First-principles data

compound  space group  case  functional  remark  result
Mo(C6H6)2 adsorbed on Mo(110)  -  -  optB88-vdW//rev-vdW-DF2  the same calculation in rev-vdW-DF2 missed its lab check on binding energies  adsorption Gibbs free energy ΔG_ads(T, p) at T = 400 °C and p = 10 Pa, harmonic approximation -0.21 eV
amorphous HfO2/amorphous InGaZn4O7 heterostructure  -  O atom (bonded to 1 Zn at 1.93 Å and 2 Hf at 2.00 to 2.16 Å; 3.5 Å from the defect's centre; 1.2 Å into the amorphous HfO2 from the interface) at an O vacancy (charge +2; 2.0 Å into the amorphous InGaZn4O7 from the interface) in a stack  r2SCAN ΔSCF on HSE06 geometries  atoms' shifts narrowly missed their lab check; one small model of the interface; includes a wider rearrangement of the stack; atoms move off their sites  O 1s core-level shift relative to the same atom in the defect-free structure 1.19 eV
a-In–Ga–Zn–O with cation ratio In:Ga:Zn = 2:1:1  -  Ga atom (with a share of the trapped electrons; neighbours O at 1.94, 2.04 and 2.04 Å; H at 1.73 Å; nearest metal In at 2.66 Å; 1.53 Å from the defect) at an O vacancy holding one H (charge -1; as H on metal; the missing O was bonded to 1 In, 1 Ga and 1 Zn; nearest metals Ga at 1.5 Å, In at 1.9 Å, Zn at 2.4 Å, Ga at 3.4 Å and Ga at 3.6 Å)  r²SCAN  a learned potential made the glass; it may ionize in a larger cell; metals trap two of the electrons, and in HSE06 such forms are almost never as stable as charge +1  excess s-electron population in the atomic sphere over that of the same atom in the absence of the defect 0.06
Mn-substituted GaN (P63mc, Ga-site dopant fraction 2.78%, dopant concentration 1.2×10²¹ cm⁻³)  -  periodic dopant array, charge state q = 0, cell fixed to the undoped r2SCAN lattice, local symmetry 3m  r²SCAN  not checked against measurements  mean Mn nearest-neighbour bond length 1.979 Å; min. NN distance of Mn 1.970 Å; max. Mn NN distance 2.006 Å; distance of Mn from the ideal lattice position 0.00 Å; total magnetic moment per dopant 4 μB; mean undoped-host bond length at the substitution site 1.948 Å
pristine Rh(111)  -  ordered monolayer of the amine C4H11N (R-NH2 → RNH2*, R = butyl)  BEEF-vdW on rev-vdW-DF2 geometries  this kind of calculation missed its lab check  surface coverage that minimizes the energy per molecule (out of 4.02, 4.6 and 5.36) 4.60 molecules/nm²
dissociation of adsorbed SiH3CH3 into SiH2CH3* and H* on the Ni/Si-terminated (111) surface of NiSi at a Cp precoverage of 1.9 nm⁻²  -  slab cell with a surface area of 1.54 nm²  harmonic transition-state theory on rev-vdW-DF2  this method missed its lab check on clean surfaces' barriers; any barrier to entering the layer is left out  common logarithm of the reaction probability per surface collision from the gas phase at 300 °C, layer blocking not included -2.3
parallel-oriented AlSe-on-ZrS2 heterobilayer (GaSe-type AlSe), AbC-BccB  -  site letters run upward, cations lowercase and anions uppercase, layers constrained to equal in-plane lattice constants  optB86b-vdW  not checked against measurements  electrostatic potential step Δφ across the slab (vacuum above minus below) 83.2 mV; interlayer shear mode of rigid layers 13.5 cm⁻¹; LB mode frequency (rigid-layer approximation) 34.5 cm⁻¹
3C-SiC  -  Al_Si–B_C complex, ground-state configuration in each charge state  DD-r2SCAN  the pair may not be bound; not checked against measurements  lowest eigenvalue of the elastic dipole tensor in charge state -2, with the Fermi level at the VBM (positive for lattice expansion) 13.0 eV; second-largest principal value of the elastic dipole tensor P_ij at q = -2 with the Fermi level at the valence band edge (positive sign for expansion) 13.9 eV; largest principal value of the elastic dipole tensor in charge state -2 with the Fermi level at the VBM (positive for lattice expansion) 13.9 eV
Ag atom occupying the N lattice site of a freestanding h-BN single layer  -  -  HSE  -  stable charge state at midgap Fermi level 0.00 e; most positive stable charge state 1 e; minimum stable charge state -1 e
bilayer of WSSe (Se-W-S from the bottom) on WSSe (S-W-Se from the bottom) sliding from AbA BcB to AbA CaC stacking  -  biaxially strained by +2%, stacking written from the bottom layer up, anion sites capitalized  rev-vdW-DF2  not checked against measurements  fixed lattice constant (a = (1 + ε)a_monolayer at the applied strain ε) 3.298 Å; change in the electrostatic potential offset (upper vacuum plateau minus lower) 94.9 mV; switchable out-of-plane polarization P_2D (half the absolute change in dipole per area) 0.420 pC/m; 2D elastic stiffness c11 (single layer) 117.9 N/m; 2D elastic stiffness c12 (single layer) 23.3 N/m
clean α-Al2O3(0001) surface  -  Cl atom (in BCl2; bonded to B, and to Al of the surface) of the adsorbed product of the step BCl3 → BCl2* + Cl*, at a coverage of 0.73/nm²  r2SCAN ΔSCF on r2SCAN+rVV10 geometries  not checked against measurements; the product may have lower forms  Cl 2p3/2 core-electron binding energy shift (ΔCEBE) relative to Cl bound to B in an isolated BCl3 molecule 0.13 eV; initial-state contribution to the Cl 2p3/2 core-level shift relative to Cl bonded to B in gas-phase BCl3 1.27 eV; final-state effect on the Cl 2p3/2 core-electron binding energy shift from Cl bonded to B in gaseous BCl3 -1.14 eV
initially unpassivated silver (111) surface with sulfur adsorbed to an areal density of 1.2 atoms/nm²  -  0.86 nm² slab cell  RPBE//r2SCAN+rVV10  r2SCAN+rVV10 missed its lab check on level shifts  work function (WF) 4.72 eV; work-function difference, modified minus unmodified surface 0.46 eV
O(2×2)/Ru(0001) surface with hcp-site O at 1/4 ML coverage  -  S atom (bonded to O and 2 Cl) of intact adsorbed SOCl2, at a coverage of 0.99/nm²  r2SCAN ΔSCF on r2SCAN+rVV10 geometries  not checked against measurements; at best metastable, as a reacted form is lower  S 2p3/2 CLS after adding the surface's pre-adsorption work function (ref. S bonded to O and 2 Cl in SOCl2 gas) -3.46 eV; initial-state part of the S 2p3/2 shift (relative to S bonded to O and 2 Cl in gaseous SOCl2, after adding the adsorbate-free surface's work function) 0.45 eV; final-state (screening) part of the S 2p3/2 shift (relative to S bonded to O and 2 Cl in gaseous SOCl2, after adding the adsorbate-free surface's work function) -3.91 eV
GaAs(110) with full OH coverage of the surface Ga sites and full H coverage of the surface As sites (one per site)  -  reaction O-H* + AlMe3 → O-AlMe2* + CH4 (first ligand exchange), in-plane supercell area 1.35 nm²  r2SCAN+rVV10  not checked against measurements  ΔE_ads before reaction (negative if bound) -1.58 eV; reaction energy with both reactants and products at infinite separation -2.71 eV; E_rxn with the gaseous product still adsorbed, relative to the separated reactants -2.91 eV; desorption energy of the gaseous product 0.20 eV
shorted capacitor of wurtzite Al0.67Sc0.33N (0001) on Pt(111) and under Pd(111)  -  8 cation planes thick, ordered alloy with zigzag chains of the rarer cation, fcc Pt and fcc Pd strained to fit the film, abrupt single-domain model, polarized away from the top interface, planes counted from the interface that the polarization points away from  r2SCAN+rVV10  not checked against measurements  layer-resolved out-of-plane cation–anion polar shift (cation layer 1) 0.44 Å; layer-resolved out-of-plane cation–anion polar shift (cation layer 2) 0.51 Å; layer-resolved out-of-plane cation–anion polar shift (cation layer 3) 0.51 Å; layer-resolved out-of-plane cation–anion polar shift (cation layer 4) 0.51 Å; layer-resolved out-of-plane cation–anion polar shift (cation layer 5) 0.50 Å; layer-resolved out-of-plane cation–anion polar shift (cation layer 6) 0.50 Å
bare Pd(111)  -  N atom (in NH2; bonded to 2 H, and to 2 Pd of the surface; one of 2 alike) of the adsorbed product of the step N2H4 → NH2* + NH2* (N2H4 dissociates at its N-N bond), coverage 0.95 per nm²  r2SCAN ΔSCF on r2SCAN+rVV10 geometries  not checked against measurements; the product may have lower forms  work-function-corrected N 1s BE shift (adsorbate-free surface Φ added) relative to N bonded to 2 H and N in gas-phase N2H4 -2.91 eV; N 1s core-level shift in the initial-state approximation (referenced to N bonded to 2 H and N in gas-phase N2H4, with the pre-adsorption work function added) 1.76 eV; screening contribution to the N 1s binding energy shift with respect to N bound to 2 H and N in gaseous N2H4 (adsorbate-free surface work function added) -4.67 eV
gaseous SiHFI  -  name: fluoroiodosilyl radical  binary-encounter-Bethe (BEB) theory on G0W0 levels//ωB97X-D3(BJ)  this method missed its lab check  maximum total electron ionization cross section σ_max 9.74 Å²
supported Sb_5 cluster on bare β-phase Si3N4(0001)  -  lowest total energy among the structures sampled, no cluster-surface reaction  rev-vdW-DF2  the same calculation in r2SCAN+rVV10 missed its lab check; the surface is metastable, as it has a lower form  cluster binding energy per atom vs. separated adatoms on the surface (positive = bound) 0.64 eV; detachment energy of one atom to an isolated adatom -0.44 eV; E_b = (E_slab + n E_atom − E_cluster/slab)/n 3.78 eV
[Fe(C4H2O4)(H2O)4]⁺(aq)  -  octahedral, sextet, ligand bound by 2 carboxyl O; ligand, in any protonation state: maleate  B3LYP-D4/C-PCM with no outer waters  -  highest normal-mode frequency (harmonic) 3811 cm⁻¹
amorphous indium zinc oxide with an atomic In:Zn ratio of 1:1  -  O atom (neighbours Zn at 2.04 Å (which has 5 O), In at 2.11 Å (6 O), In at 2.18 Å (3 O), In at 2.23 Å (6 O); 3.4 Å from the defect) at an O vacancy (charge 0; the missing O was bonded to 2 In and 2 Zn; nearest metals In at 1.4 Å, Zn at 1.7 Å, In at 2.6 Å, Zn at 2.7 Å and Zn at 3.0 Å)  LAK on r2SCAN geometries  such values missed their lab check; a learned potential made the glass; it may ionize in a larger cell  ¹⁷O quadrupole coupling constant (C_Q) 1.91 MHz; electric field gradient asymmetry parameter 0.33
gaseous HfMeF2  -  name: difluoro(methyl)hafnium  G0W0@ωB97X-D3(BJ)//ωB97X-D3(BJ)  not checked against measurements  electron binding energy of occupied level 7, numbered downward from the highest with degenerate levels taken together 15.4 eV; electron binding energy of occupied level 8, numbered downward from the highest with degenerate levels taken together 15.9 eV; electron binding energy of occupied level 9, numbered downward from the highest with degenerate levels taken together 22.0 eV; electron binding energy of occupied level 10, numbered downward from the highest with degenerate levels taken together 35.3 eV
α-PdCl2(110)  -  reaction Pd(PEt3)* + PEt3(g) → Pd(PEt3)2* at a top Pd atom (originally bonded to 4 Cl), 1.55 nm² cell  r2SCAN+rVV10  not checked against measurements  reaction energy ΔE for taking up the ligand -1.94 eV
HfN  Fm-3m, #225  under (111)[11-2] shear, all other stress components relaxed  r²SCAN  past the first instability in r2SCAN  volume strain ε_V under 49% applied shear strain 20.4 %
reaction Ru(tmm)(CO)3* → Ru(CO)3* + tmm* on Al-terminated RuAl(100) precovered with 5.0 C2H5 per nm²  -  1.61 nm² cell, tmm: trimethylenemethane  r2SCAN+rVV10//rev-vdW-DF2  the same calculation in rev-vdW-DF2 missed its lab check on clean surfaces' barriers; DFT didn't follow the whole path; it binds differently on the clean surface; the clean surface's value is doubtful  difference in gas-referenced transition-state energy between the covered and clean surfaces (covered − clean) 2.45 eV